DFT results

Formula & Case & Theory & Initial-state Bader charge of O (no core hole) [e] \\
\hline
hydroxylated α-Al2O3(0001) (15.3 bridging OH/nm²) & O atom (in a molecule with no bond to the surface; bonded to C; accepting 2 H bonds from O) of intact adsorbed butanal, at a coverage of 0.73/nm² & r2SCAN on r2SCAN+rVV10 geometries & -1.19 \\